When the reaction Sc* + F* + Sn(acac)2(g) → Sc(acac)* + SnF(acac)(g) at a top Sc atom (originally bonded to 6 F) on ScF3(100) (6-fold coordinated site) (simulation cell with a 1.62 nm² cross-section parallel to the surface) is calculated with ωB97M-V//r2SCAN+rVV10 (remark: not checked against measurements), the reaction energy for uptake of the ligand is -1.14 eV.
When the attack of aqueous HCl that severs the Zn–O bond of Zn(OH)(H2O)2–OGa(OH)2(H2O) (a molecular model of indium, gallium, zinc or tin oxides such as IGZO or ITO) (3 additional explicit water molecules, 1 M preassociated etchant, incoming ligand binds to the metal first) is calculated with ωB97M-V/SMD//B3LYP-D4 (remark: this method missed its lab check; the change with temperature is unreliable; the metal has fewer neighbors than in many solids, so may react far more easily than its film; the metal may hold too few waters; ωB97M-V's barriers on metals are below measured ones; forms with a further bridge, which can be much lower, were left out), the Gibbs free energy barrier at 80 °C (largest rise from the reactants or any preceding minimum) is 19.1 kJ mol⁻¹ and the base-10 logarithm of the per-bond Eyring rate in s⁻¹ at 80 °C and a pre-associated etchant concentration of 1 mol L⁻¹ is 10.0.
When dissociation of adsorbed CH3OH into CH2OH* and H* on Si-terminated t-MoSi2(112) (tetragonal) is calculated with optB88-vdW//rev-vdW-DF2 (remark: not checked against measurements), the ΔE_rxn (species adsorbed separately) is -0.39 eV.
When self-trapped holes (a peroxide at charge +2) in amorphous In-Zn oxide (In:Zn = 2:1) (charge +2, as a peroxide ion, with O bonded to Zn at 1.99 Å, Zn at 2.03 Å, Zn at 2.07 Å, and O bonded to In at 2.25 Å) is calculated with r²SCAN (remark: a learned potential made the glass; the holes would rather be in the valence band), the bond length d(O-O) is 1.511 angstrom, the highest local vibrational mode frequency of the defect (harmonic, frozen host) is 794 1/cm and the Bader charge averaged over those O atoms is -0.70 e.
We ran LAK on r2SCAN geometries on a Ga atom (bonded to 5 O at 1.84 to 2.11 Å) in InGaZnO4 quenched into the amorphous state at 270 K ps⁻¹ (non-defective cell, melt-quench realization 4) (remark: such values missed their lab check; a learned potential made the glass) and found that its C_Q(⁷¹Ga) is -19.3 MHz.
We ran ωB97M-V//PBE0-D3(BJ) on the gas-phase reaction AuMe(C2Me2) → AuMe + butyne (C2Me2: 2-butyne, butyne: 2-butyne) (remark: this method missed its lab check) and found that its bond strength as the dissociation enthalpy at T = 298 K is 118.2 kJ mol⁻¹, its reaction Gibbs free energy at 298 K and 1 bar is 78 kJ mol⁻¹, its reaction Gibbs free energy at 500 K and 1 bar is 50 kJ mol⁻¹ and its reaction Gibbs free energy at 700 K and 1 bar is 23 kJ mol⁻¹.
When an O atom (neighbours Zn at 1.92 Å (which has 3 O), Zn at 2.00 Å (5 O), In at 2.08 Å (4 O); 3.13 Å from the defect) at interstitial H (charge -1; as H on metal; nearest metals Zn at 1.6 Å, In at 2.3 Å, In at 2.5 Å, Zn at 2.8 Å and In at 3.1 Å) in amorphous oxide of In and Zn in the atomic ratio 1:2 is calculated with LAK on r2SCAN geometries (remark: such values missed their lab check; a learned potential made the glass; the structure isn't a minimum in HSE06; usually not the lowest form at this charge; includes a lasting rearrangement of the glass), the oxygen-17 quadrupolar coupling C_Q is -2.58 MHz and the quadrupolar asymmetry parameter ηQ is 0.66.
We ran r2SCAN+rVV10 on the etch step *Sr + *OH + HCl(g) → *Sr-Cl + H2O(g) (HCl turning OH into H2O, with its Cl going to Sr) on hydroxylated tetragonal SrTiO3(001), SrO-ended, with 3.3 OH that bridge two Sr and 3.3 lattice OH per nm² (simulation cell with a 1.21 nm² cross-section parallel to the surface) (remark: not checked against measurements; a better way to the gas may need less; the surface is metastable, as it has a lower form) and found that its desorption energy of the product molecule is 1.23 eV.
When a Zn atom (bonded to 5 O; 3.03 Å from the defect) at interstitial H (charge +1; as a hydroxyl; nearest metals Ga at 2.5 Å, Zn at 2.6 Å, Zn at 2.6 Å, Ga at 2.7 Å and In at 2.7 Å) in amorphous In-Ga-Zn oxide (In:Ga:Zn = 1:1:2) is calculated with r²SCAN (remark: not checked against measurements; a learned potential made the glass; without the cell's charged background, about 0.2 eV higher per unit of positive charge; with the core hole its sign may differ), the initial-state Zn 1s core-level binding energy shift relative to the Zn average in the defect-free film is 0.34 eV and the Zn 1s binding energy shift in the initial-state approximation, relative to the same atom without the defect is 0.01 eV.
We ran r2SCAN+rVV10//rev-vdW-DF2 on breakdown of CH3CH already adsorbed on rhodium (111) into CH3* and CH* (remark: the same calculation in rev-vdW-DF2 missed its lab check; the slab's lower magnetic state isn't used) and found that its activation barrier relative to the adsorbed reactant is 0.92 eV.
When *CH3CHNCH3 → *CH3CNCH3 + *H on the Al/Sc-terminated Al3Sc(111) facet is calculated with harmonic transition-state theory on rev-vdW-DF2 (remark: this method missed its lab check on barriers), the log10(kf/s⁻¹) at 200 °C is 8.9, the log10(kf/s⁻¹) at 300 °C is 9.6, the log10(kf/s⁻¹) at 400 °C is 10.1, the log10 kb (s⁻¹ per site, unit coverages) at 300 °C is 8.1 and the log10 of the reactive sticking coefficient at 300 °C is 0.0.
When hydrolysis of the Si–N bond in the SiCN cluster model Si(OH)3-NHSi(CH3)3 by H2O in aqueous solution (associative reaction in pure water with 3 more waters included explicitly) is calculated with PBE0-D3(BJ)/SMD//B3LYP-D4 (remark: this method missed its lab check; the change with temperature is unreliable; ωB97M-V's Si-N barriers are far below those from measured etch rates), the log10 of the pseudo-first-order Eyring rate constant per bond in s⁻¹ at 80 °C in pure water is -0.2 and the log10 of the pseudo-first-order Eyring rate constant per bond in s⁻¹ at 160 °C in pure water is 0.4.
We ran HSE on Gd_Zr in ZrSiO4 (I41/amd) and found that its shortest Gd–O separation, defect charge +1 is 2.16 angstrom, its Gd off-site displacement, q = +1 is 0.21 angstrom, its shortest Gd–O separation, defect charge -1 is 2.25 angstrom and its Gd off-site displacement, q = -1 is 0.00 angstrom.
We ran r2SCAN ΔSCF on r2SCAN+rVV10 geometries on a Zn atom (in CH3Zn; bonded to C, and to 3 Ru of the surface) of reacted ZnMe2 (split into CH3Zn (on Ru) and CH3 (on Ru)) on adsorbate-free Ru(0001) (0.99 nm⁻² coverage) (remark: its lab check passed, but had no case like this; its calibration, in a metal, may not carry over; other products may be lower) and found that its Fermi-referenced Zn 2p3/2 XPS binding energy calibrated to a single measured peak is 1020.85 eV.
When gaseous GeCl4(NMe3) (name: tetrachloro(trimethylamine)germanium) is calculated with ωB97M-V//ωB97X-D3(BJ), the energy of the optimised cation (weakly bound fragments) relative to the cation at the neutral geometry is -2.68 eV and the anion total energy change from the neutral's equilibrium geometry to its own (a weakly bound complex of fragments) is -1.20 eV.
We ran r²SCAN on an O vacancy with added F near the interface of amorphous Al2O3 on amorphous In3GaZn2O8 (0.4 Å into the amorphous In3GaZn2O8 from interface 1) (remark: one site in one model; not checked against measurements) and found that its energy required to remove the F atom to a free neutral atom at fixed defect charge +1 is 6.34 eV.
We ran transition-state theory with Eckart tunneling on ωB97M-V//ωB97X-D3(BJ) on the gas-phase ligand exchange SiCl4 + Zn(C2H5)2 → SiCl3CH2CH3 + Zn(C2H5)Cl (remark: not checked against measurements) and found that its log10 of the reaction efficiency k/k_coll at 100 °C in the high-pressure limit is -18.6, its log10 of the reaction efficiency k/k_coll at 200 °C in the high-pressure limit is -15.9, its log10 of the reaction efficiency k/k_coll at 300 °C in the high-pressure limit is -14.1 and its log10 of the reaction efficiency k/k_coll at 400 °C in the high-pressure limit is -12.8.
When a vacancy on the O sublattice at the 180° ferroelectric domain wall on (010) in polar orthorhombic (Pca2₁) HfO2 (tetragonal mode in antiphase across the wall, in-register polar layers (Pbca-like), 0 charge state, defect position (0.25, 0.25, 0.25) in nonpolar parent cell units, O site of coordination number 4, one defect every 53 Å² of wall, wall motion via oxygen crossing the cation layer) is calculated with r2SCAN on r2SCAN+rVV10 geometries (remark: not checked against measurements), the ΔE‡ of the domain-wall step through the defect, easier direction is 0.900 eV, the activation energy for the domain wall to step through the defect (harder direction) is 0.901 eV, the overall migration barrier of the domain wall past the defect in the easier direction is 0.900 eV, the largest overall uphill energy for the domain wall to get past the defect, harder of the two directions is 0.906 eV and the domain-wall propagation barrier in the absence of the defect, at equal wall area is 0.856 eV.
We ran PBEsol on rescaled r2SCAN geometries on the F–vacancy complex in Ir (Fm-3m) (remark: not checked against measurements) and found that its log10 of the vacancy concentration per host atom required to trap 50% of the F at 100 °C is -61.3, its log10 of the vacancy concentration per host atom required to trap 50% of the F at 400 °C is -34.7 and its log10 of the vacancy concentration per host atom required to trap 50% of the F at 800 °C is -22.4.
When the gas-phase dissociative electron attachment e⁻ + BCl3(OMe2) → BCl2(OMe2)⁻ (as loosely held pieces) + Cl is calculated with CCSD(T)//ωB97X-D3(BJ) (remark: not checked against measurements), the 0 K thermochemical threshold energy is 2.70 eV.
We ran r2SCAN + Boltzmann transport (3- and 4-phonon scattering) on wurtzite GaN (P63mc) (orientationally averaged) (remark: only informally compared with measurements) and found that its κph at 300 K for monoisotopic material is 332 W/m-K.
When the Σ3 (111)[1-10] symmetric tilt grain boundary in fcc Cu (stretched perpendicular to the GB plane at 0 K, in-plane lattice parameters fixed, bicrystal of 12 sites, 2.5 Å minimum width, GBs 12 Å apart, energy cutoff of 450 eV, strain measured from the undoped bicrystal length, tension taken as positive) is calculated with r²SCAN, the normal component of stress at 18% extension is 24.5 GPa and the normal component of stress at 18.75% extension is 24.7 GPa.
When gaseous RuCl(CO) (name: carbonylchlororuthenium) is calculated with ωB97M-V//ωB97X-D3(BJ) (remark: a ground state's spin is unsure), the energy change of the cation on relaxation from the neutral geometry is -0.99 eV and the E(anion//anion) − E(anion//neutral) is -0.18 eV.
When thermal atomic layer deposition of NiAl from NiCl2 followed by Al(CH3)3 on the mixed Al/Ni-terminated NiAl(110) surface (doses: 10 Pa for 2 s then 100 Pa for 10 s, with 5 s purges) is calculated with a mean-field microkinetic model on RPBE//rev-vdW-DF2 (worse than guessing on published processes) (remark: this model missed its lab check; growth from the precursor alone may be false; saturation is unsure, as dense layers rebuild the surface; self-limited growth, off the film's composition; not yet steady), the net growth per cycle (GPC) of Al at 200 °C is 0.00 atoms/nm² and the net growth per cycle (GPC) of Ni at 200 °C is 0.56 atoms/nm².
We ran GGA-PBEsol on a NaCl-type MgO–BeO superlattice with (110) orientation (4 and 2 cation planes in turn, stress-free, space group P21, pseudocubic axes a ≤ b, single domain at 0 K and fixed strain) (remark: not checked against measurements; r2SCAN+rVV10 misses the rise in permittivity seen in real (Be,Mg)O films) and found that its cross-plane relative permittivity εr between applied fields of ±1 MV/cm is 8.68, its out-of-plane ΔP at E = 1 MV/cm is 0.68 μC/cm2 and its energy storage density (ESD) for a cross-plane field of 1 MV/cm is 0.34 J/cm³.
We ran ωB97M-V//ωB97X-D3(BJ) on the gas-phase dissociation SiH2(OMe2) → SiH2 + Me2O (remark: not checked against measurements) and found that its BDE at 0 K is 0.83 eV.
We ran HSE06-D3(BJ)//r2SCAN+rVV10 on the reaction 2 As (top layer) → As2(g) + a dimer vacancy (desorption of a group V dimer) at the two atoms of one dimer (bare As and bare As) on clean Ge(001)-2x1 (cell cross-section 2.56 nm² parallel to the surface) (remark: not checked against measurements; no saddle was found) and found that its activation energy is 5.03 eV.
When IrB (Cmcm) is calculated with optB88-vdW//rev-vdW-DF2 (remark: not checked against measurements), the ΔfG at T = 200 °C within the harmonic approximation is -0.219 eV atom⁻¹, the ΔfG at T = 300 °C within the harmonic approximation is -0.222 eV atom⁻¹ and the ΔfG at T = 400 °C within the harmonic approximation is -0.224 eV atom⁻¹.
When an O atom (bonded to 3 Ga at 1.80 to 1.92 Å) (the higher in coupling of 2 such) in amorphous Ga2O3 (non-defective cell, melt-quench realization 2) is calculated with LAK on r2SCAN geometries (remark: such values missed their lab check; a learned potential made the glass), the oxygen-17 quadrupolar coupling C_Q is 4.56 MHz.
When randomly placed H atoms on C sites in TaC (Fm-3m) (12.0 per 100 lattice sites, or 24% of the C sites) is calculated with GGA-PBEsol, the closest H···H contact is 2.81 angstrom, the minimum interatomic distance r_min for H-C pairs is 2.93 angstrom, the minimum interatomic distance r_min for H-Ta pairs is 2.02 angstrom, the closest C···C contact is 3.04 angstrom, the minimum interatomic distance r_min for C-Ta pairs is 2.13 angstrom and the closest Ta···Ta contact is 3.02 angstrom.
When the aqueous reaction CH3C(O)OOH + SiF(OH)(SiH3)2 → CH3COOH + SiF(OH)(SiH3)(OSiH3) (undissociated molecules at 1 mol/L in pure water, no explicit solvent) is calculated with LC-ωPBE-D3(BJ)/SMD//B3LYP-D4 (remark: checked against only a few measurements), the free energy of reaction ΔGr (T = 25 °C) is -540.0 kJ mol⁻¹.
We ran ωB97M-V/SMD//B3LYP-D4 with no outer waters on [Al(C2O4)3]³⁻ in aqueous solution (octahedral, singlet, ligand bound by 6 carboxyl O; ligand, in any protonation state: oxalate) and found that its WBI(Al–O_carboxyl) is 0.38.